When the (111) facet of Cr-Ir compound CrIr3 (Pm-3m) (6.5 Å film) is calculated with BLYP (remark: doubtful), the spin polarisation near the Fermi level is 13.59 %.

We ran GGA-PBEsol on the (110) facet of Ir-Co-Cu-Al compound IrCoCuAl (F-43m) (8.2 Å film) and found that its magnetic moment is 0.36 μB per atom.

When a neutral F vacancy (site 2 of 3) in Mn3ZnF8 (C222) (36-atom cell) is calculated with PBEsol+DMFT (remark: not the ground state), the largest lasting moment of a d shell in the paramagnet is 4.926 μB and the largest instantaneous moment of a d shell is 4.934 μB.

We ran r²SCAN on Ga substituting for Sn in BeSnPAs (I212121) (1 in 8) (remark: doubtful) and found that its substitution energy is -0.05 eV.

We ran r²SCAN on rhombohedral Po (0001) (12.6 Å film) and found that its work function is 4.55 eV.

When the (10-11) surface of MgCu2Se2 (R-3m) (10.0 Å film) is calculated with HSE, the calculated smallest direct gap is 1.572 eV.

We ran GGA-PBEsol on the Mo-Ir-Co compound MoIr3Co2 (P-1) and found that its longitudinal speed of sound in a polycrystal is 5.649 km/s, its transverse speed of sound in a polycrystal is 3.157 km/s and its elastic Debye temperature is 443.8 K.

When a neutral Au-on-V antisite in V2Pt9Au (P4/mmm) (24-atom cell) is calculated with PBEsol+DMFT, the largest lasting moment of a d shell in the paramagnet is 0.589 μB and the largest instantaneous moment of a d shell is 1.944 μB.

We ran r²SCAN on Cd substituting for Nb in delta′-NbN (P63/mmc) (1 in 18) and found that its lattice constant a is 2.988 Å, its lattice constant c is 5.572 Å, its mean distance from the doped site to its 6 nearest neighbours is 2.329 Å and its change in volume per atom is 1.041 %.

When Ge7Si4C3 (R3m) is calculated with GFN1-xTB (tight binding), the density of states within about 0.4 eV of the Fermi level is 0.139 states/eV per atom.

We ran BEEF-vdW on the (10-11) facet of scandium chromium germanide (ScCr6Ge6) (P6/mmm) (7.6 Å film) (remark: doubtful: it includes the strain energy of another functional's geometry) and found that its surface energy is 1.64 J/m².

We ran LDA on a neutral selenium vacancy (next to 2 In and 1 Sn) in indium tin selenide (InSnSe3) (P-1) (30-atom cell, from the pure elements) (remark: doubtful: it includes the strain energy of another functional's geometry) and found that its formation energy is 1.06 eV.

When a neutral silicon vacancy (10-fold site) in zirconium nickel silicide (Zr4NiSi4) (C2/m) (27-atom cell) is calculated with r²SCAN, the mean outward shift of the defect site's first shell of neighbours is -0.007 Å and the largest shift of a host atom is 0.071 Å.

We ran r²SCAN+SOC on a lead dopant on a copper site in calcium copper oxide (CaCu2O3) (Pmmn) (1 in 16) (remark: doubtful: it includes the strain energy of another functional's geometry) and found that its substitution energy is 0.65 eV.

When the V-Mo compound V5Mo (Cmmm) is calculated with LDA, the density of states within about 0.4 eV of the Fermi level is 1.387 states/eV per atom.

When the (11-20) facet of gold indium antimonide (AuIn4Sb) (R-3m) (9.2 Å film) is calculated with HSE12s (remark: doubtful), the work function is 4.14 eV.

We ran GW (G₀W₀@HSE06) on MnK2I2Cl4 (I4/mmm) and found that its calculated band gap is 1.62 eV.

When the Hf-Zr-Fe compound Hf4ZrFe5 (P4/mmm) is calculated with GGA-PBEsol, the lattice constant a is 3.100 Å, the lattice constant c is 15.47 Å, the density is 12.11 g/cm³, the mean distance to the nearest neighbour is 2.679 Å and the shortest distance between two atoms is 2.675 Å.

When a neutral palladium-on-yttrium antisite in Y-Pd-Al compound YPd4Al3 (R-3m) (32-atom cell) is calculated with GGA-PBEsol, the density of states within about 0.4 eV of the Fermi level is 0.385 states/eV per atom.

When the (10-10) facet of Ca-Pd-In-Sn compound Ca2Pd4InSn (P-3m1) (3.9 Å film) is calculated with r²SCAN+SOC (remark: doubtful), the density of states within about 0.2 eV of the Fermi level is 0.632 states/eV per atom.

When the (101) facet of La-Ta-Fe compound LaTa2Fe3 (P4/mmm) (11.6 Å film) is calculated with r²SCAN, the mean distance to the nearest neighbour is 2.540 Å, the distance between the film's outermost nuclei is 10.26 Å and the shortest distance between two atoms is 2.358 Å.

We ran HSE on cerium iridium antimonide (CeIrSb) (Pnma) and found that its calculated gap between filled and empty levels is 0.000 eV.

We ran BEEF-vdW on a neutral palladium vacancy (next to 2 Au and 10 Pd) in Pd-Au compound Pd8Au (I4/mmm) (27-atom cell, Au-rich) (remark: doubtful: it includes the strain energy of another functional's geometry) and found that its formation energy is 0.89 eV.

We ran PET-OMAD-S (machine-learned potential) on the (110) surface of In3Ga2Te5 (I4/mmm) (6.1 Å film) and found that its surface energy is 0.13 J/m².

We ran HSE06+D3(BJ) on orpiment (As2S3) (P21/c) and found that its calculated widest gap near the Fermi level is 2.730 eV and its calculated gap between filled and empty levels is 2.730 eV. Experimentally, it has a band gap of 2.5 eV (monoclinic).

When a (10-10) slab of Ba-Rh-In compound BaRh2In (about 12 Å thick (on the ordered crystal's own axes), with Co for the outermost Rh) is calculated with HSE (remark: doubtful), the work function is 3.04 eV.

When Ca substituting for La (13-fold site) in Mg4La2RhAg (Amm2) (1 in 8) is calculated with r²SCAN, the lattice constant a is 8.269 Å, the lattice constant b is 4.470 Å, the lattice constant c is 10.45 Å, the mean distance from the doped site to its 13 nearest neighbours is 3.424 Å and the change in volume per atom is -0.564 %.

When the (110) facet of Y-Ru-Cu compound Y4RuCu3 (P4/mmm) (12.0 Å film) is calculated with BEEF-vdW (remark: doubtful: it includes the strain energy of another functional's geometry), the surface energy is 1.23 J/m².

When neutral helium at an interstitial site in CaK3HP2O8 (C2/m) (30-atom cell) is calculated with LDA, the calculated widest gap near the Fermi level is 4.998 eV and the calculated gap between filled and empty levels is 4.998 eV.

We ran GGA-PBEsol on a neutral zirconium-on-titanium antisite in a sheet of zirconium titanium telluride (ZrTi3Te8) (36-atom cell) and found that its work function is 4.84 eV.

We ran r²SCAN+D3(BJ) on an indium dopant on a titanium site in zirconium titanium selenide (ZrTiSe4) (P2/m) (1 in 4) and found that its density of states within about 0.4 eV of the Fermi level is 0.245 states/eV per atom.

When Cu substituting for Sn in SnS2 (Fd-3m) (6.25% Cu) is calculated with DD-r²SCANH (remark: doubtful), the calculated widest gap near the Fermi level is 0.798 eV and the calculated gap between filled and empty levels is 0.798 eV. Experiment gives undoped SnS2 (berndtite, P-3m1) a band gap of 2.1 eV.